First-principles data

orthorhombic Ca2TaNO3 [Cmcm, #63], in the unit cell of Sr2TaNO3
functional: PBEsol
remark: without LO-TO splitting
ω_max(Γ): 989 cm⁻¹

cubic MnFe7 [Fm-3m, #225]
functional: r2SCAN
remark: without LO-TO splitting
ω_max(Γ): 328 cm⁻¹

BaZnGe [P63/mmc], +2.4% biaxial strain in the (0001) plane
functional: HSEsol
remark: without LO-TO splitting
ω_max(Γ): 179 cm⁻¹

hexagonal BaCdCO3F2 [P6_3/m, #176]
functional: r2SCAN
remark: without LO-TO splitting
ω_max(Γ): 1458 cm⁻¹

tetragonal YInSc2Te2 [P4mm, #99], (001) biaxial strain, ε = +0.8%
functional: r2SCAN
remark: without LO-TO splitting
ω_max(Γ): 256 cm⁻¹

Sc2AgSi2 [P4/mbm]
functional: PET-OMAD-S (machine-learned potential)
remark: without LO-TO splitting
ω_max(Γ): 429 cm⁻¹

orthorhombic O [Cmcm, #63]
functional: optB88-vdW
remark: without LO-TO splitting
ω_max(Γ): 1492 cm⁻¹

tetragonal CsZn4P2As [P4/mmm, #123]
functional: r2SCAN
remark: without LO-TO splitting
ω_max(Γ): 312 cm⁻¹

SnSiS2Se2 [C2]
functional: r2SCAN
remark: without LO-TO splitting
ω_max(Γ): 524 cm⁻¹

tetragonal ZrNbGe2Sb2 [P4mm, #99], (001) biaxial strain, ε = -2%
functional: PBEsol
remark: without LO-TO splitting
ω_max(Γ): 248 cm⁻¹

tetragonal Cd4SSe2Te [P-4m2, #115]
functional: HSE06
remark: without LO-TO splitting
ω_max(Γ): 250 cm⁻¹

cubic MgZrRu4 [F-43m, #216], (001) biaxial strain, ε = +1%
functional: r2SCAN
remark: without LO-TO splitting
ω_max(Γ): 308 cm⁻¹

tetragonal SnGeS4 [I-4, #82], +4.5% biaxial (100) strain at constant perpendicular cell length
functional: HSE06
remark: without LO-TO splitting
ω_max(Γ): 387 cm⁻¹

trigonal Na2LiRhH6 [P-3m1, #164]
functional: PET-MAD-S 1.6 (machine-learned potential)
remark: without LO-TO splitting
ω_max(Γ): 1890 cm⁻¹

hexagonal MoV2B6 [P6/mmm, #191]
functional: PET-OMAD-S (machine-learned potential)
remark: without LO-TO splitting
ω_max(Γ): 979 cm⁻¹

trigonal LaAl2Si2 [P-3m1, #164], (0001) biaxial strain, ε = +2%
functional: PET-MAD-S 1.6 (machine-learned potential)
remark: without LO-TO splitting
ω_max(Γ): 339 cm⁻¹